{"compound": "amorphous InGaZnO4 (cooled at 3 K/ps)", "system": "Zn atom (with a share of the trapped electrons; neighbours O at 1.89 and 1.95 Å; nearest metal Ga at 2.34 Å; 2.74 Å from the defect) at interstitial H (charge -1; as a hydroxyl; nearest metals Ga at 2.4 Å, Zn at 2.5 Å, Ga at 2.5 Å, Zn at 2.7 Å and Zn at 2.8 Å)", "method": "r2SCAN ΔSCF", "remark": "not checked against measurements; a learned potential made the glass; it may ionize in a larger cell; metals trap two of the electrons, and in HSE06 such forms are almost never as stable as charge +1; includes a lasting rearrangement of the glass; without the cell's charged background, about 0.2 eV higher per unit of positive charge", "ΔE_B(Zn 2p) with respect to the pristine-film Zn average [eV]": -0.18}
{"compound": "amorphous In-Zn-O with In:Zn = 1:3", "system": "Zn atom (with a share of the trapped electrons; neighbours O at 1.95 and 1.96 Å; nearest metal In at 2.72 Å; 1.53 Å from the defect) at an O vacancy holding one H (charge -1; as H on metal; the missing O was bonded to 1 In and 3 Zn; nearest metals Zn at 1.5 Å, Zn at 2.0 Å, Zn at 2.1 Å, In at 2.1 Å and In at 3.5 Å)", "method": "LAK ΔSCF on r2SCAN geometries", "remark": "not checked against measurements; a learned potential made the glass; it may ionize in a larger cell; metals trap two of the electrons, and in HSE06 such forms are almost never as stable as charge +1; without the cell's charged background, about 0.2 eV higher per unit of positive charge", "ΔE_B(Zn 2p) with respect to the pristine-film Zn average [eV]": 0.19}
{"compound": "amorphous oxide with a metal composition of In:Ga:Zn = 2:1:1", "system": "Zn atom (neighbours O at 1.89, 1.94 and 1.98 Å; H at 1.67 Å; nearest metal Zn at 2.99 Å; 1.67 Å from the defect) at an O vacancy holding one H (charge -1; as H on metal; the missing O was bonded to 3 In and 1 Zn; nearest metals Zn at 1.8 Å, In at 2.2 Å, In at 2.7 Å, In at 2.8 Å and In at 3.4 Å)", "method": "LAK ΔSCF on r2SCAN geometries", "remark": "not checked against measurements; a learned potential made the glass; it may ionize in a larger cell; metals trap two of the electrons, and in HSE06 such forms are almost never as stable as charge +1; without the cell's charged background, about 0.2 eV higher per unit of positive charge", "ΔE_B(Zn 2p) with respect to the pristine-film Zn average [eV]": 0.29}
{"compound": "amorphous In-Ga-Zn oxide (In:Ga:Zn = 5:1:6)", "system": "Zn atom (neighbours O at 1.93, 1.96, 2.16 and 2.30 Å; H at 1.65 Å; nearest metal Zn at 2.95 Å; 1.65 Å from the defect) at an O vacancy holding two H (charge +2; as one H on metal and a hydroxyl; the missing O was bonded to 1 In and 3 Zn; nearest metals Zn at 1.8 Å, In at 2.0 Å, Zn at 2.4 Å, Zn at 2.4 Å and In at 3.6 Å)", "method": "LAK ΔSCF on r2SCAN geometries", "remark": "not checked against measurements; a learned potential made the glass; includes a lasting rearrangement of the glass; without the cell's charged background, about 0.2 eV higher per unit of positive charge", "ΔE_B(Zn 2p) with respect to the pristine-film Zn average [eV]": 0.10}
{"compound": "amorphous oxide with a metal composition of In:Ga:Zn = 1:1:4", "system": "Zn atom (with a share of the trapped electrons; neighbours O at 1.91, 1.92, 1.97 and 2.17 Å; nearest metal Zn at 2.74 Å; 2.82 Å from the defect) at an O vacancy (charge 0; the missing O was bonded to 4 Zn; nearest metals Zn at 1.5 Å, Zn at 1.8 Å, Zn at 1.9 Å, Zn at 2.8 Å and Zn at 3.3 Å)", "method": "LAK ΔSCF on r2SCAN geometries", "remark": "not checked against measurements; a learned potential made the glass", "ΔE_B(Zn 2p) with respect to the pristine-film Zn average [eV]": 0.18}
{"compound": "amorphous In-Zn-O with In:Zn = 5:1", "system": "Zn atom (neighbours O at 2.01, 2.09 and 2.13 Å; H at 1.76 and 1.85 Å; nearest metal Zn at 2.88 Å; 1.74 Å from the defect) at an O vacancy holding two H (charge 0; as two H on metals; the missing O was bonded to 4 In and 1 Zn; nearest metals Zn at 1.7 Å, In at 2.4 Å, In at 2.6 Å, In at 2.7 Å and In at 2.7 Å)", "method": "r2SCAN ΔSCF", "remark": "not checked against measurements; a learned potential made the glass", "ΔE_B(Zn 2p) with respect to the pristine-film Zn average [eV]": 0.35}
{"compound": "amorphous oxide with a metal composition of In:Ga:Zn = 5:1:3", "system": "Zn atom (with a share of the trapped electrons; neighbours O at 1.88, 1.92, 1.98 and 2.06 Å; nearest metal In at 2.99 Å; 2.23 Å from the defect) at an O vacancy (charge 0; the missing O was bonded to 3 In and 1 Zn; nearest metals In at 1.7 Å, In at 1.9 Å, Zn at 2.2 Å, In at 2.7 Å and In at 3.5 Å)", "method": "LAK ΔSCF on r2SCAN geometries", "remark": "not checked against measurements; a learned potential made the glass", "ΔE_B(Zn 2p) with respect to the pristine-film Zn average [eV]": 0.08}
{"compound": "amorphous SiO₂/amorphous InGaZnO₄ heterostructure", "system": "Zn atom (bonded to 3 O at 1.90 to 1.95 Å; 3.5 Å into the amorphous InGaZnO4 from the interface) in a stack", "method": "HSE06 ΔSCF", "remark": "atoms' shifts narrowly missed their lab check; one small model of the interface", "Zn 2p CLS vs. mean BE inside a-InGaZnO₄ [eV]": 0.23}
{"compound": "amorphous Ga-Zn-O with Ga:Zn = 1:1", "system": "Zn atom (with a share of the trapped electrons; neighbours O at 1.93, 2.08 and 2.14 Å; nearest metal Ga at 2.41 Å; 3.67 Å from the defect) at interstitial H (charge -1; as a hydroxyl; nearest metals Ga at 2.4 Å, Zn at 2.4 Å, Ga at 2.7 Å, Ga at 2.8 Å and Ga at 2.8 Å)", "method": "LAK ΔSCF on r2SCAN geometries", "remark": "not checked against measurements; a learned potential made the glass; metals trap two of the electrons, and in HSE06 such forms are almost never as stable as charge +1; includes a lasting rearrangement of the glass; without the cell's charged background, about 0.2 eV higher per unit of positive charge", "ΔE_B(Zn 2p) with respect to the pristine-film Zn average [eV]": -0.48}
{"compound": "amorphous oxide with a metal composition of In:Ga:Zn = 1:1:2", "system": "Zn atom (with a share of the trapped electrons; neighbours O at 1.91, 1.95 and 2.02 Å; nearest metal In at 2.60 Å; 2.06 Å from the defect) at an O vacancy holding one H (charge -1; as H on metal; the missing O was bonded to 2 Ga and 1 Zn; nearest metals In at 1.8 Å, Zn at 2.1 Å, Ga at 2.7 Å, In at 3.0 Å and Ga at 3.1 Å)", "method": "LAK ΔSCF on r2SCAN geometries", "remark": "not checked against measurements; a learned potential made the glass; it may ionize in a larger cell; metals trap two of the electrons, and in HSE06 such forms are almost never as stable as charge +1; without the cell's charged background, about 0.2 eV higher per unit of positive charge", "ΔE_B(Zn 2p) with respect to the pristine-film Zn average [eV]": -0.44}